[DFT-r2SCAN] a-In–Ga–Zn–O with cation ratio In:Ga:Zn = 1:3:2, Zn atom (bonded to 4 O; 2.50 Å from the defect) at interstitial H (charge +1; as a hydroxyl; nearest metals Zn at 2.4 Å, Zn at 2.5 Å, In at 2.6 Å, Zn at 2.7 Å and Zn at 3.0 Å) (remark: not checked against measurements; a learned potential made the glass; without the cell's charged background, about 0.2 eV higher per unit of positive charge; with the core hole its sign may differ): initial-state Zn 1s binding-energy shift (relative to its element's mean in the defect-free film) = -0.07 eV, initial-state Zn 1s binding-energy shift (relative to the same atom without the defect) = 0.12 eV
[DFT-r2SCAN] a-InGaZnO₄ obtained at a quenching rate of 270 K ps⁻¹, Zn atom (bonded to 4 O; 2.36 Å from the defect) at interstitial H (charge +1; as a hydroxyl; nearest metals Zn at 2.4 Å, In at 2.6 Å, Ga at 2.6 Å, In at 2.8 Å and In at 2.9 Å) (remark: not checked against measurements; a learned potential made the glass; without the cell's charged background, about 0.2 eV higher per unit of positive charge; with the core hole its sign may differ): initial-state Zn 1s binding-energy shift (relative to its element's mean in the defect-free film) = 0.14 eV, initial-state Zn 1s binding-energy shift (relative to the same atom without the defect) = 0.08 eV
[DFT-r2SCAN] amorphous In-Zn oxide (In:Zn = 1:2), Zn atom (bonded to 4 O; 3.78 Å from the defect) at interstitial H (charge -1; as H on metal; nearest metals Zn at 1.7 Å, Zn at 1.8 Å, In at 2.1 Å, Zn at 3.1 Å and Zn at 3.7 Å) (remark: not checked against measurements; a learned potential made the glass; usually not the lowest form at this charge; without the cell's charged background, about 0.2 eV higher per unit of positive charge; with the core hole its sign may differ): initial-state Zn 1s binding-energy shift (relative to its element's mean in the defect-free film) = -0.18 eV, initial-state Zn 1s binding-energy shift (relative to the same atom without the defect) = -0.29 eV
[DFT-r2SCAN] a-In–Ga–Zn–O with cation ratio In:Ga:Zn = 1:1:4, Zn atom (bonded to 4 O; to 5 O without the defect; 2.37 Å from the defect) at an O vacancy holding one H (charge -1; as H on metal; the missing O was bonded to 1 In, 1 Ga and 2 Zn; nearest metals Zn at 1.6 Å, In at 1.6 Å, Zn at 2.1 Å, Zn at 2.4 Å and Ga at 2.9 Å) (remark: not checked against measurements; a learned potential made the glass; it may ionize in a larger cell; metals trap two of the electrons, and in HSE06 such forms are almost never as stable as charge +1; without the cell's charged background, about 0.2 eV higher per unit of positive charge; with the core hole its sign may differ): initial-state Zn 1s binding-energy shift (relative to its element's mean in the defect-free film) = 0.06 eV, initial-state Zn 1s binding-energy shift (relative to the same atom without the defect) = 0.20 eV
[DFT-r2SCAN] non-crystalline Ga-Zn oxide of metal composition Ga:Zn = 1:5, Zn atom (bonded to 4 O; 3.09 Å from the defect) at interstitial H (charge +1; as a hydroxyl; nearest metals Ga at 2.3 Å, Zn at 2.6 Å, Ga at 2.7 Å, Zn at 2.9 Å and Zn at 3.1 Å) (remark: not checked against measurements; a learned potential made the glass; without the cell's charged background, about 0.2 eV higher per unit of positive charge; with the core hole its sign may differ): initial-state Zn 1s binding-energy shift (relative to its element's mean in the defect-free film) = -0.17 eV, initial-state Zn 1s binding-energy shift (relative to the same atom without the defect) = 0.03 eV
[DFT-r2SCAN] non-crystalline In-Zn oxide of metal composition In:Zn = 5:1, Zn atom (bonded to 4 O; 2.25 Å from the defect) at interstitial H (charge +1; as a hydroxyl; nearest metals Zn at 2.2 Å, In at 2.5 Å, In at 2.5 Å, Zn at 2.7 Å and In at 2.8 Å) (remark: not checked against measurements; a learned potential made the glass; without the cell's charged background, about 0.2 eV higher per unit of positive charge; with the core hole its sign may differ): initial-state Zn 1s binding-energy shift (relative to its element's mean in the defect-free film) = 0.20 eV, initial-state Zn 1s binding-energy shift (relative to the same atom without the defect) = 0.23 eV
[DFT-r2SCAN] non-crystalline In-Zn oxide of metal composition In:Zn = 1:3, Zn atom (bonded to 4 O; 2.95 Å from the defect) at an O vacancy holding one H (charge -1; as H on metal; the missing O was bonded to 4 Zn; nearest metals Zn at 1.3 Å, Zn at 1.7 Å, Zn at 1.7 Å, Zn at 2.8 Å and In at 3.3 Å) (remark: not checked against measurements; a learned potential made the glass; it may ionize in a larger cell; metals trap two of the electrons, and in HSE06 such forms are almost never as stable as charge +1; includes a lasting rearrangement of the glass; without the cell's charged background, about 0.2 eV higher per unit of positive charge; with the core hole its sign may differ): initial-state Zn 1s binding-energy shift (relative to its element's mean in the defect-free film) = -0.37 eV, initial-state Zn 1s binding-energy shift (relative to the same atom without the defect) = -0.07 eV
[DFT-r2SCAN] amorphous In-Zn oxide (In:Zn = 1:5), Zn atom (bonded to 4 O; 3.95 Å from the defect) at interstitial H (charge -1; as H on metal; nearest metals Zn at 1.7 Å, Zn at 1.9 Å, In at 2.5 Å, Zn at 2.6 Å and Zn at 2.7 Å) (remark: not checked against measurements; a learned potential made the glass; usually not the lowest form at this charge; without the cell's charged background, about 0.2 eV higher per unit of positive charge; with the core hole its sign may differ): initial-state Zn 1s binding-energy shift (relative to its element's mean in the defect-free film) = 0.21 eV, initial-state Zn 1s binding-energy shift (relative to the same atom without the defect) = -0.01 eV
[DFT-r2SCAN] a-In–Ga–Zn–O with cation ratio In:Ga:Zn = 5:1:6, Zn atom (bonded to 4 O and 1 H; to 5 O without the defect; 1.90 Å from the defect) at an O vacancy holding one H (charge +1; as H on metal; the missing O was bonded to 2 In and 2 Zn; nearest metals Zn at 2.0 Å, In at 2.3 Å, Zn at 2.4 Å, In at 2.5 Å and Zn at 2.9 Å) (remark: not checked against measurements; a learned potential made the glass; without the cell's charged background, about 0.2 eV higher per unit of positive charge; with the core hole its sign may differ): initial-state Zn 1s binding-energy shift (relative to its element's mean in the defect-free film) = 0.48 eV, initial-state Zn 1s binding-energy shift (relative to the same atom without the defect) = 0.68 eV
[DFT-r2SCAN] a-In–Ga–Zn–O with cation ratio In:Ga:Zn = 1:3:6, Zn atom (bonded to 5 O; 3.78 Å from the defect) at an O vacancy (charge +2; the missing O was bonded to 1 In, 2 Ga and 1 Zn; nearest metals Zn at 2.3 Å, In at 2.6 Å, Ga at 2.8 Å, Ga at 2.9 Å and Ga at 3.1 Å) (remark: not checked against measurements; a learned potential made the glass; without the cell's charged background, about 0.2 eV higher per unit of positive charge; with the core hole its sign may differ): initial-state Zn 1s binding-energy shift (relative to its element's mean in the defect-free film) = -0.08 eV, initial-state Zn 1s binding-energy shift (relative to the same atom without the defect) = 0.35 eV
[DFT-r2SCAN] a-In–Ga–Zn–O with cation ratio In:Ga:Zn = 5:1:3, Zn atom (neighbours O at 1.97, 2.04, 2.06 and 2.25 Å; H at 1.66 Å; nearest metal Zn at 2.98 Å; 1.66 Å from the defect) at interstitial H (charge -1; as H on metal; nearest metals Zn at 1.7 Å, Ga at 1.7 Å, Zn at 2.8 Å, Zn at 2.9 Å and Ga at 3.1 Å) (remark: not checked against measurements; a learned potential made the glass; usually not the lowest form at this charge; includes a lasting rearrangement of the glass; without the cell's charged background, about 0.2 eV higher per unit of positive charge; with the core hole its sign may differ): initial-state Zn 1s binding-energy shift (relative to its element's mean in the defect-free film) = 0.11 eV, initial-state Zn 1s binding-energy shift (relative to the same atom without the defect) = 0.41 eV
[DFT-r2SCAN] non-crystalline Ga-Zn oxide of metal composition Ga:Zn = 1:2, Zn atom (bonded to 3 O and 1 H; to 4 O without the defect; 1.76 Å from the defect) at interstitial H (charge -1; as H on metal; nearest metals Zn at 1.6 Å, Zn at 1.8 Å, Zn at 2.8 Å, Zn at 3.2 Å and Ga at 3.3 Å) (remark: not checked against measurements; a learned potential made the glass; usually not the lowest form at this charge; includes a lasting rearrangement of the glass; without the cell's charged background, about 0.2 eV higher per unit of positive charge; with the core hole its sign may differ): initial-state Zn 1s binding-energy shift (relative to its element's mean in the defect-free film) = 0.05 eV, initial-state Zn 1s binding-energy shift (relative to the same atom without the defect) = 0.19 eV
[DFT-r2SCAN] a-In–Ga–Zn–O with cation ratio In:Ga:Zn = 3:1:2, Zn atom (bonded to 4 O; to 5 O without the defect; 2.65 Å from the defect) at interstitial H (charge +1; as a hydroxyl; nearest metals Zn at 2.3 Å, Ga at 2.4 Å, Zn at 2.7 Å, In at 2.8 Å and Ga at 2.9 Å) (remark: not checked against measurements; a learned potential made the glass; without the cell's charged background, about 0.2 eV higher per unit of positive charge; with the core hole its sign may differ): initial-state Zn 1s binding-energy shift (relative to its element's mean in the defect-free film) = -0.02 eV, initial-state Zn 1s binding-energy shift (relative to the same atom without the defect) = 0.22 eV
[DFT-r2SCAN] amorphous In-Ga-Zn oxide (In:Ga:Zn = 1:1:2), Zn atom (bonded to 4 O; 3.88 Å from the defect) at an O vacancy holding one H (charge -1; as H on metal; the missing O was bonded to 1 Ga and 2 Zn; nearest metals Zn at 1.6 Å, Zn at 1.9 Å, Ga at 2.0 Å, Zn at 2.9 Å and Ga at 3.3 Å) (remark: not checked against measurements; a learned potential made the glass; it may ionize in a larger cell; metals trap two of the electrons, and in HSE06 such forms are almost never as stable as charge +1; without the cell's charged background, about 0.2 eV higher per unit of positive charge; with the core hole its sign may differ): initial-state Zn 1s binding-energy shift (relative to its element's mean in the defect-free film) = -0.07 eV, initial-state Zn 1s binding-energy shift (relative to the same atom without the defect) = 0.07 eV
[DFT-r2SCAN] amorphous In-Ga-Zn oxide (In:Ga:Zn = 2:2:1), Zn atom (bonded to 4 O; 3.17 Å from the defect) at interstitial H (charge -1; as H on metal; nearest metals Ga at 1.7 Å, Zn at 1.8 Å, Zn at 2.7 Å, Ga at 3.0 Å and Ga at 3.1 Å) (remark: not checked against measurements; a learned potential made the glass; usually not the lowest form at this charge; without the cell's charged background, about 0.2 eV higher per unit of positive charge; with the core hole its sign may differ): initial-state Zn 1s binding-energy shift (relative to its element's mean in the defect-free film) = -0.36 eV, initial-state Zn 1s binding-energy shift (relative to the same atom without the defect) = 0.10 eV
[DFT-r2SCAN] non-crystalline Ga-Zn oxide of metal composition Ga:Zn = 1:1, Zn atom (bonded to 4 O; 3.30 Å from the defect) at interstitial H (charge -1; as H on metal; nearest metals Ga at 1.6 Å, Ga at 2.2 Å, Ga at 3.0 Å, Zn at 3.1 Å and Zn at 3.3 Å) (remark: not checked against measurements; a learned potential made the glass; usually not the lowest form at this charge; without the cell's charged background, about 0.2 eV higher per unit of positive charge; with the core hole its sign may differ): initial-state Zn 1s binding-energy shift (relative to its element's mean in the defect-free film) = -0.14 eV, initial-state Zn 1s binding-energy shift (relative to the same atom without the defect) = -0.12 eV